trigonal Fe4GaGeTe3 (P-3m1), double counting: fixed, bands: r2scan, kelvin: 600, wavelength: 5000; r2SCAN+DMFT at 600 K with no U on the anions and a fixed double counting, paramagnetic, from the conductivity under 0.5 eV; DMFT plasma energy from the partial conductivity sum rule with a cutoff of 0.5 eV: 2.27 eV
tetragonal AcVO3 (I4/mcm), double counting: fixed, bands: r2scan, kelvin: 600, wavelength: 5000; r2SCAN+DMFT at 600 K with no U on the anions and a fixed double counting, paramagnetic, from the conductivity under 0.5 eV (remark: as a metal, which may be false); DMFT plasma energy from the partial conductivity sum rule with a cutoff of 0.5 eV: 2.37 eV
rhombohedral Mn4FeTe5 (R-3m), double counting: fixed, bands: r2scan, kelvin: 600, wavelength: 5000; r2SCAN+DMFT at 600 K with no U on the anions and a fixed double counting, paramagnetic, from the conductivity under 0.5 eV (remark: as a metal, which may be false); DMFT plasma energy from the partial conductivity sum rule with a cutoff of 0.5 eV: 2.49 eV
Co3Mn3Ge2Te4 (P-6m2), double counting: fixed, bands: r2scan, kelvin: 600, wavelength: 5000; r2SCAN+DMFT at 600 K with no U on the anions and a fixed double counting, paramagnetic, from the conductivity under 0.5 eV; DMFT plasma energy from the partial conductivity sum rule with a cutoff of 0.5 eV: 3.20 eV
TiNiSi-type MnCoGe, double counting: fixed, bands: r2scan, kelvin: 600, wavelength: 5000; r2SCAN+DMFT at 600 K with a fixed double counting, paramagnetic, from the conductivity under 0.5 eV; DMFT plasma energy from the partial conductivity sum rule with a cutoff of 0.5 eV: 3.26 eV
Ti4N5 (I4/m), double counting: following, bands: r2scan, kelvin: 600, wavelength: 5000; r2SCAN+DMFT at 600 K with no U on the anions, paramagnetic, from the conductivity under 0.5 eV; DMFT plasma energy from the partial conductivity sum rule with a cutoff of 0.5 eV: 3.57 eV
rhombohedral Sc3Ti4N8 (R-3m), double counting: following, bands: r2scan, kelvin: 600, wavelength: 5000; r2SCAN+DMFT at 600 K with no U on the anions, paramagnetic, from the conductivity under 0.5 eV; DMFT plasma energy from the partial conductivity sum rule with a cutoff of 0.5 eV: 3.49 eV
hexagonal BaVO3 (P63/mmc), double counting: following, bands: r2scan, kelvin: 600, wavelength: 5000; r2SCAN+DMFT at 600 K with no U on the anions, paramagnetic, from the conductivity under 0.5 eV; DMFT plasma energy from the partial conductivity sum rule with a cutoff of 0.5 eV: 2.43 eV
orthorhombic CsCo2As2 (Amm2); r2SCAN+DMFT at 600 K with no U on the anions and a fixed double counting, paramagnetic, from the conductivity under 0.5 eV; DMFT plasma energy from the partial conductivity sum rule with a cutoff of 0.5 eV: 2.85 eV
orthorhombic LiMgMn2GeAs (Pmm2); r2SCAN+DMFT at 600 K with no U on the anions and a fixed double counting, paramagnetic, from the conductivity under 0.5 eV (remark: as a metal, which may be false); DMFT plasma energy from the partial conductivity sum rule with a cutoff of 0.5 eV: 1.84 eV
rhombohedral FeCoSi2 (R3); r2SCAN+DMFT at 600 K with a fixed double counting, paramagnetic, from the conductivity under 0.5 eV; DMFT plasma energy from the partial conductivity sum rule with a cutoff of 0.5 eV: 2.36 eV
LiCu2Mn6Te9 (Pmmn); r2SCAN+DMFT at 600 K with no U on the anions and a fixed double counting, paramagnetic, from the conductivity under 0.5 eV; DMFT plasma energy from the partial conductivity sum rule with a cutoff of 0.5 eV: 1.78 eV
cubic Ni2InO4 (Fd-3m), double counting: following, bands: r2scan, kelvin: 600, wavelength: 5000; r2SCAN+DMFT at 600 K with no U on the anions, paramagnetic, from the conductivity under 0.5 eV; DMFT plasma energy from the partial conductivity sum rule with a cutoff of 0.5 eV: 2.24 eV
monoclinic MgTi2N3 (C2/m), double counting: following, bands: r2scan, kelvin: 600, wavelength: 5000; r2SCAN+DMFT at 600 K with no U on the anions, paramagnetic, from the conductivity under 0.5 eV; DMFT plasma energy from the partial conductivity sum rule with a cutoff of 0.5 eV: 4.25 eV
monoclinic Ni5SiO8 (C2/m), double counting: following, bands: r2scan, kelvin: 600, wavelength: 633; r2SCAN+DMFT at 600 K with no U on the anions, paramagnetic, from the conductivity under 0.5 eV (remark: as a metal, which may be false); DMFT plasma energy from the partial conductivity sum rule with a cutoff of 0.5 eV: 1.10 eV
ErMn4Fe2Sn6 (Cmm2); r2SCAN+DMFT at 600 K with a fixed double counting, paramagnetic, from the conductivity under 0.5 eV; DMFT plasma energy from the partial conductivity sum rule with a cutoff of 0.5 eV: 3.24 eV
trigonal Ni11GaGe6O24 (P-3m1), double counting: following, bands: r2scan, kelvin: 600, wavelength: 5000; r2SCAN+DMFT at 600 K with no U on the anions, paramagnetic, from the conductivity under 0.5 eV; DMFT plasma energy from the partial conductivity sum rule with a cutoff of 0.5 eV: 1.75 eV